DFT results

r2SCAN+rVV10 predicts that BiCu4O4 [P4/nmm] has a mean atomic volume of 14.1 Å^3/atom.
HSE predicts that NH4CuF3 [Pna21] has a calculated band gap E$_{g}$ of 4.52 eV.
r²SCAN predicts that Ti$_{2}$Mo$_{3}$Al$_{5}$ [C2/m] has a density ρ of 5.61 g/cm³, a cohesion energy of 4.76 eV atom⁻¹ and a D(E$_{F}$) of 0.426 per eV per atom.
r2SCAN+rVV10 predicts that PbYAuO5 [P212121] (no spin) has a mean atomic volume of 14.5 Å^3/atom.
derived from DFT (r2SCAN) predicts that Cs$_{4}$Pb$_{8}$Sn [I4mm] (start: r²SCAN) has a r²SCAN bandgap before the G₀W₀ correction of 0.99 eV.
r2SCAN+rVV10 predicts that the (213) facet of CsRbCu$_{4}$F$_{12}$ [I-4m2] has a surface energy σ of 0.62 J/m^2.
r2SCAN+rVV10 gives CsRb2AuPb2Sn2 [Pmmn] a ΔE$_{f}$ of -0.37 eV atom⁻¹.
r²SCAN gives TaWO$_{4}$ [I4$_{1}$md] a ΔE$_{f}$ of -2.44 eV atom⁻¹.
r²SCAN gives TiGeF$_{6}$ [R-3] a ΔE$_{f}$ of -3.10 eV atom⁻¹.
r²SCAN gives VZn$_{2}$ [I4/mmm] a maximum magnetic moment on an individual atom of 1.62 Bohr magnetons, a μ_0M_s of 0.00 T, an absolute DOS spin polarization at E$_{F}$ of 0.00 % and a min(E$_{non}$-FM) − E$_{FM}$ of -141.1 meV per magnetic atom.
r²SCAN gives TcNi$_{2}$B$_{2}$ [Pnnm] a calculated band gap E$_{g}$ of 0.00 eV.
r²SCAN predicts that MgFeGa [Pnma] has a ΔE$_{f}$ of -0.13 eV atom⁻¹.
r²SCAN predicts that Ga$_{2}$GeSb [I-42d] has a ΔE$_{f}$ of -0.03 eV atom⁻¹.
AMSET (on r2SCAN's bands) gives SrAu$_{2}$S$_{2}$ [I4$_{1}$/amd] (light: 405, lifetime: 1, gap: HSE06, bands: semilocal) a μ$_{n}$ in the cell of 24.2 cm²/Vs and a hole mobility in the cell of 12.9 cm²/Vs.
r2SCAN+rVV10 gives Th$_{3}$IrH$_{4}$O$_{4}$ [P4/mmm] a B$_{0}$ of 173 GPa.
r2SCAN+U gives MnInF$_{3}$ [P2$_{1}$3] a maximum magnetic moment on an individual atom of 4.28 Bohr magnetons, a μ_0M_s of 0.00 T and a min(E$_{non}$-FM) − E$_{FM}$ of -12 meV per magnetic atom.
r2SCAN+rVV10 gives Ni$_{2}$SbP [P2$_{1}$/c] a net spin moment of 0.00 μB per atom.
r²SCAN predicts that Ca$_{2}$Pd$_{2}$O$_{5}$ [Pnma] has a mean atomic volume of 12.8 Å^3/atom.
r²SCAN predicts that NaSr$_{4}$Ru$_{3}$O$_{12}$ [P2$_{1}$/c] (remark: the magnetic order is undecided) has a maximum magnetic moment on an individual atom of 1.36 Bohr magnetons, a μ_0M_s of 0.14 T and a min(E$_{non}$-FM) − E$_{FM}$ of -35 meV per magnetic atom.
r2SCAN+U gives CoPtGa$_{2}$O$_{6}$ [I4$_{1}$/acd] (remark: the magnetic order is undecided) a maximum magnetic moment on an individual atom of 2.67 Bohr magnetons, a μ_0M_s of 0.16 T and a min(E$_{non}$-FM) − E$_{FM}$ of -2 meV per magnetic atom.
r2SCAN+rVV10 predicts that MgSn2Sb2 [C2] has a ΔE$_{f}$ of -0.15 eV atom⁻¹.
HSE predicts that HgZn$_{3}$Se$_{3}$S [Cm] has a calculated smallest direct gap of 1.79 eV.
r²SCAN predicts that Co$_{4}$Ni$_{2}$Cu$_{11}$ [R-3m] has a density ρ of 9.19 g/cm³, a formation energy ΔE$_{cp}$ relative to the most competing phases of 49 meV per atom, a cohesion energy of 4.14 eV atom⁻¹ and a D(E$_{F}$) of 0.50 per eV per atom.
r²SCAN gives the (210) surface of W3Al [Pm-3n] a surface energy σ of 3.22 J/m^2.
HSE predicts that LaGaHf$_{2}$O$_{6}$ [Pmc2$_{1}$] has a calculated smallest direct gap of 3.71 eV and a calculated fundamental gap including spin–orbit effects of 3.68 eV.
r²SCAN predicts that ScGeNbO$_{6}$ [P-31m] has a net spin moment of 0.00 μB per atom.
revTPSS gives VFeRhGa [F-43m] a net spin moment of 0.00 μB per atom.
HSE06 with spin-orbit coupling predicts that HgCd2Te3 [Imm2] has a minimum direct gap minus fundamental gap from HSE06 with spin-orbit coupling of 0.00 eV and a HSE06 energy gap without minus with spin-orbit interaction of 0.30 eV.
r²SCAN predicts that Cu2PtGe [P4/mmm] (no spin) has a mean atomic volume of 13.4 Å^3/atom.
r²SCAN gives Ca2TiSe4 [Cm] a mean atomic volume of 25.8 Å^3/atom.
r²SCAN gives KNaTiF$_{6}$ [Pnma] a mean atomic volume of 14.8 Å^3/atom.
r2SCAN+DMFT at 600 K with a fixed double counting gives YMnCoSi$_{2}$ [P4/nmm] (double counting: fixed, bands: r2scan, kelvin: 600) a DMFT magnetic-ion character of the band-edge states (lesser of the two edge values, 0 if there is no gap or a broad band defines it) of 0.00 %.